Calculated properties

- otherwise Br-covered Si(001)-2×1, reaction B2H6(g) → BH3* + BH3(g) (dissociative adsorption) at the two atoms of one dimer (bare Si and bare Si), 2.36 nm² cell: RPBE//r2SCAN+rVV10 (remark: not checked against measurements) adsorption energy before reaction (negative if bound) 0.18 eV, reaction energy (from the separated reactants to the separated products) 0.29 eV
- amorphous SiO2 surface with an OH density of 4.1 nm⁻², reaction Mo(cht)(CO)3 → Mo(cht)(CO)2* + CO (Mo(cht)(CO)3 = tricarbonyl(cycloheptatriene)molybdenum) at a full inhibitor layer of (dimethylamino)trimethylsilane (bound by SiMe3(NMe2) + H* → SiC3H9* + C2H7N; 2.8 per nm²), 1.45 nm² surface unit cell: HSE06-D3(BJ)//r2SCAN+rVV10 (remark: not checked against measurements; a spectator ligand has slipped on or left its metal; from a constrained structure, not a true saddle; one patch of a glass that a learned potential made; the slab has a lower form) transition-state energy (relative to the separated reactants) 2.34 eV, activation barrier (from the adsorbed state) 3.00 eV, shift of the transition-state energy by the inhibitor (inhibited less uninhibited surface, each at its best site) 1.78 eV
- CH3C(CH)C(CH)CH3(ads) → CH3C(C)C(CH)CH3(ads) + H(ads) on the Ru(10-11) surface: RPBE//rev-vdW-DF2 activation barrier from the adsorbed reactant 0.29 eV
- bare monoclinic HfO2(-111) substrate, ordered monolayer of the alcohol C12H26O (R-OH → RO* + H*, R = dodecyl, H* on a surface anion), packing density 4.58 molecules/nm², 2 per supercell: optB88-vdW on rev-vdW-DF2 geometries (remark: not checked against measurements; protons moved, so the layer isn't quite the equation's product) reaction energy per molecule (from the uncoated surface and the gas, negative if favourable) -2.76 eV
- O_i in a-InGaZnO4, at a site where it rests at charge 0 as a peroxide ion, with O bonded to In at 2.12 Å, In at 2.16 Å, and O bonded to In at 2.11 Å, Fermi level at the conduction band minimum, against ½O2: DD-PBE0 (remark: a learned potential made the glass; not checked against measurements, and a related check on crystals missed; a single hole may be bound too weakly; one site in one model) formation energy (charge -1) -0.41 eV
- wurtzite GaN with Zn on 16.7% of the cation sites and Hf on 16.7% of the cation sites, (0001) film at +2% biaxial strain, one quasi-random Ga32Zn8Hf8N48 cell: HSE06 on r2SCAN+rVV10 geometries (remark: this method missed its lab check) computed band gap (counting any defect levels) 2.5 eV
- iridium interstitial in amorphous Ir45Ta55, inserted into the largest voids, then relaxed, average over sites: r²SCAN (remark: a learned potential made the glass) Bader charge of Ir (at the easiest hop's saddle) -1.24 e, Bader volume of Ir (at the easiest hop's saddle) 19.2 Å³, magnetic moment of Ir (at the easiest hop's saddle) 0.0 μB, distance from Ir to its nearest atom (at the easiest hop's saddle) 2.51 Å
- YAu2Si2 [I4/mmm], geometry optimized at the r²SCAN level: LAK + Boltzmann transport with a constant mean free path (remark: not checked against measurements) transverse orbital magnetoresistance Δρ/ρ (averaged over three axes, with field times mean free path at 100 T nm) 0.77 %, transverse orbital magnetoresistance Δρ/ρ (averaged over three axes, with field times mean free path at 1000 T nm) 23 %, longitudinal orbital magnetoresistance Δρ/ρ (averaged over three axes, with field times mean free path at 100 T nm) 0.62 %, longitudinal orbital magnetoresistance Δρ/ρ (averaged over three axes, with field times mean free path at 1000 T nm) 19 %
- the aqueous cleavage of the V-O bond of VO(OH)2-OVO(OH)2 (a cluster model of V2O5) by HCl, 3 further explicit waters, etchant at 1 mol/L, its parts already together, a path on which the metal first binds the new group: PBE0-D3(BJ)/SMD//B3LYP-D4 (remark: this method missed its lab check; the change with temperature is unreliable; the metal has fewer neighbors than in many solids, so may react far more easily than its film; the metal may hold too few waters; ωB97M-V's barriers on metals are below measured ones; forms with a further bridge, which can be much lower, were left out) log10 of the Eyring rate per bond in s⁻¹ (80 °C, 1 mol/L of preassociated etchant) 3.4
- amorphous phase of Si2N2O, one H2O molecule: rev-vdW-DF2 on r2SCAN+rVV10 geometries (remark: not checked against measurements; a learned potential made the glass; for the intact gas, which may also react with the glass; in some cells the gas reacts beyond the saddle) barrier to permeation (highest point of the easiest path through the glass, relative to the free gas, median over 5 cells) 2.70 eV, barrier to diffusion (highest point of the easiest path through the glass, relative to the lowest site, median over 5 cells) 3.30 eV
- β-Si3N4(0001) with 6.0 NH2 and 6.0 NH per nm², etch step (*N)2(*NH)Si(NH2) + SF4(g) → (*N)2(*NH)SiF + SF3(NH2)(g) (SF4 replacing NH2), 1.50 nm² cell: HSE06-D3(BJ)//r2SCAN+rVV10 (remark: r2SCAN+rVV10 missed its lab check on barriers) activation barrier (from the adsorbed state) 1.42 eV, transition-state energy (relative to the separated reactants) 0.88 eV, reverse barrier (from the adsorbed products) 3.07 eV
- 4H-SiC(0001), with one OH on each top Si atom, reaction O-H* + RuO4 → O-RuO3(OH)*, 0.98 nm² cell: HSE06-D3(BJ)//r2SCAN+rVV10 (remark: r2SCAN+rVV10 missed its lab check on barriers; a higher saddle may lie on the way; an electron probably moves on adsorption; on the hexagonally stacked one of this polytype's two terraces; the path was followed in a higher electronic state) activation barrier (from the adsorbed state) 1.68 eV